Calculated properties

Mg2Sn2As3P in #5, temperature: 300, mass of: P, mass: 74.9 by Boltzmann equation in r2SCAN, with P's mass set to 74.9 → share of κ_lat due to interband phonon tunnelling at 300 K (r2SCAN, Boltzmann equation, mass substitution on one element) 0.55 %, 4-phonon to total scattering rate ratio τ_4ph⁻¹/τ_tot⁻¹ for heat-carrying modes with one element's mass rescaled (phonon BTE, r2SCAN, 300 K) 9.1 %, Λ_50 at 300 K (phonon BTE, r2SCAN, mass of one element changed) 229.0 nm, lattice thermal conductivity along the a axis at 300 K from the Boltzmann transport equation in r2SCAN with the atomic mass of one element changed 14.17 W/(m·K), b-axis lattice thermal conductivity at 300 K (BTE, r2SCAN) with the atomic mass of one element changed 13.25 W/(m·K), lattice thermal conductivity along the c axis at 300 K (BTE, r2SCAN, one element's mass modified) 12.67 W/(m·K)
LiGaPo2 in #122, temperature: 300, mass of: Po, mass: 127.6 by Boltzmann equation in r2SCAN+rVV10, with Po's mass set to 127.6 → share of κ_lat due to interband phonon tunnelling at 300 K (r2SCAN, Boltzmann equation, mass substitution on one element) 2.80 %, 4-phonon to total scattering rate ratio τ_4ph⁻¹/τ_tot⁻¹ for heat-carrying modes with one element's mass rescaled (phonon BTE, r2SCAN, 300 K) 25.2 %, Λ_50 at 300 K (phonon BTE, r2SCAN, mass of one element changed) 32.2 nm, lattice thermal conductivity along the a axis at 300 K from the Boltzmann transport equation in r2SCAN with the atomic mass of one element changed 2.29 W/(m·K), b-axis lattice thermal conductivity at 300 K (BTE, r2SCAN) with the atomic mass of one element changed 2.29 W/(m·K), lattice thermal conductivity along the c axis at 300 K (BTE, r2SCAN, one element's mass modified) 2.68 W/(m·K)
ScAl3N4 in #38, temperature: 300, grain: 20, mass of: Sc, mass: 69.7 by Boltzmann equation in r2SCAN, with Sc's mass set to 69.7 → share of κ_lat due to interband phonon tunnelling at 300 K (r2SCAN, Boltzmann equation, mass substitution on one element) 0.00 %, 4-phonon to total scattering rate ratio τ_4ph⁻¹/τ_tot⁻¹ for heat-carrying modes with one element's mass rescaled (phonon BTE, r2SCAN, 300 K) 2.0 %, Λ_50 at 300 K (phonon BTE, r2SCAN, mass of one element changed) 97.0 nm, lattice thermal conductivity along the a axis at 300 K from the Boltzmann transport equation in r2SCAN with the atomic mass of one element changed 106.39 W/(m·K), b-axis lattice thermal conductivity at 300 K (BTE, r2SCAN) with the atomic mass of one element changed 61.66 W/(m·K), lattice thermal conductivity along the c axis at 300 K (BTE, r2SCAN, one element's mass modified) 62.53 W/(m·K)
SrAl2O4 in #4, temperature: 300, mass of: Sr, mass: 40.1 by Boltzmann equation in r2SCAN, with Sr's mass set to 40.1 → share of κ_lat due to interband phonon tunnelling at 300 K (r2SCAN, Boltzmann equation, mass substitution on one element) 21.14 %, 4-phonon to total scattering rate ratio τ_4ph⁻¹/τ_tot⁻¹ for heat-carrying modes with one element's mass rescaled (phonon BTE, r2SCAN, 300 K) 9.0 %, Λ_50 at 300 K (phonon BTE, r2SCAN, mass of one element changed) 34.7 nm, lattice thermal conductivity along the a axis at 300 K from the Boltzmann transport equation in r2SCAN with the atomic mass of one element changed 3.31 W/(m·K), b-axis lattice thermal conductivity at 300 K (BTE, r2SCAN) with the atomic mass of one element changed 2.84 W/(m·K), lattice thermal conductivity along the c axis at 300 K (BTE, r2SCAN, one element's mass modified) 3.08 W/(m·K)
HfZrSeS5 in #6, temperature: 300, mass of: Zr, mass: 178.5 by Boltzmann equation in r2SCAN+D4, with Zr's mass set to 178.5 → share of κ_lat due to interband phonon tunnelling at 300 K (r2SCAN, Boltzmann equation, mass substitution on one element) 1.03 %, 4-phonon to total scattering rate ratio τ_4ph⁻¹/τ_tot⁻¹ for heat-carrying modes with one element's mass rescaled (phonon BTE, r2SCAN, 300 K) 7.0 %, Λ_50 at 300 K (phonon BTE, r2SCAN, mass of one element changed) 79.4 nm, lattice thermal conductivity along the a axis at 300 K from the Boltzmann transport equation in r2SCAN with the atomic mass of one element changed 8.69 W/(m·K), b-axis lattice thermal conductivity at 300 K (BTE, r2SCAN) with the atomic mass of one element changed 18.37 W/(m·K), lattice thermal conductivity along the c axis at 300 K (BTE, r2SCAN, one element's mass modified) 1.27 W/(m·K)
NaInS2 in #166, temperature: 300, mass of: Na, mass: 7.0 by Boltzmann equation in r2SCAN, with Na's mass set to 7 → share of κ_lat due to interband phonon tunnelling at 300 K (r2SCAN, Boltzmann equation, mass substitution on one element) 7.22 %, 4-phonon to total scattering rate ratio τ_4ph⁻¹/τ_tot⁻¹ for heat-carrying modes with one element's mass rescaled (phonon BTE, r2SCAN, 300 K) 6.7 %, Λ_50 at 300 K (phonon BTE, r2SCAN, mass of one element changed) 10.4 nm, lattice thermal conductivity along the a axis at 300 K from the Boltzmann transport equation in r2SCAN with the atomic mass of one element changed 3.73 W/(m·K), b-axis lattice thermal conductivity at 300 K (BTE, r2SCAN) with the atomic mass of one element changed 3.73 W/(m·K), lattice thermal conductivity along the c axis at 300 K (BTE, r2SCAN, one element's mass modified) 1.95 W/(m·K)
Al2GeTe in I-42d, temperature: 300, mass of: Al, mass: 69.7 by Boltzmann equation in r2SCAN+rVV10, with Al's mass set to 69.7 → share of κ_lat due to interband phonon tunnelling at 300 K (r2SCAN, Boltzmann equation, mass substitution on one element) 1.07 %, 4-phonon to total scattering rate ratio τ_4ph⁻¹/τ_tot⁻¹ for heat-carrying modes with one element's mass rescaled (phonon BTE, r2SCAN, 300 K) 10.2 %, Λ_50 at 300 K (phonon BTE, r2SCAN, mass of one element changed) 124.2 nm, lattice thermal conductivity along the a axis at 300 K from the Boltzmann transport equation in r2SCAN with the atomic mass of one element changed 14.06 W/(m·K), b-axis lattice thermal conductivity at 300 K (BTE, r2SCAN) with the atomic mass of one element changed 14.06 W/(m·K), lattice thermal conductivity along the c axis at 300 K (BTE, r2SCAN, one element's mass modified) 13.45 W/(m·K)
CuPt-ordered GaAlAs2, temperature: 300, mass of: As, mass: 121.8 by Boltzmann equation in r2SCAN, with As's mass set to 121.8 → share of κ_lat due to interband phonon tunnelling at 300 K (r2SCAN, Boltzmann equation, mass substitution on one element) 0.13 %, 4-phonon to total scattering rate ratio τ_4ph⁻¹/τ_tot⁻¹ for heat-carrying modes with one element's mass rescaled (phonon BTE, r2SCAN, 300 K) 11.0 %, Λ_50 at 300 K (phonon BTE, r2SCAN, mass of one element changed) 457.6 nm, lattice thermal conductivity along the a axis at 300 K from the Boltzmann transport equation in r2SCAN with the atomic mass of one element changed 53.37 W/(m·K), b-axis lattice thermal conductivity at 300 K (BTE, r2SCAN) with the atomic mass of one element changed 53.37 W/(m·K), lattice thermal conductivity along the c axis at 300 K (BTE, r2SCAN, one element's mass modified) 47.76 W/(m·K)
ZnBeSe2 in I-42d, temperature: 300, grain: 20, mass of: Zn, mass: 200.6 by Boltzmann equation in r2SCAN, with Zn's mass set to 200.6 → share of κ_lat due to interband phonon tunnelling at 300 K (r2SCAN, Boltzmann equation, mass substitution on one element) 0.82 %, 4-phonon to total scattering rate ratio τ_4ph⁻¹/τ_tot⁻¹ for heat-carrying modes with one element's mass rescaled (phonon BTE, r2SCAN, 300 K) 7.6 %, Λ_50 at 300 K (phonon BTE, r2SCAN, mass of one element changed) 289.6 nm, lattice thermal conductivity along the a axis at 300 K from the Boltzmann transport equation in r2SCAN with the atomic mass of one element changed 9.01 W/(m·K), b-axis lattice thermal conductivity at 300 K (BTE, r2SCAN) with the atomic mass of one element changed 9.01 W/(m·K), lattice thermal conductivity along the c axis at 300 K (BTE, r2SCAN, one element's mass modified) 9.10 W/(m·K)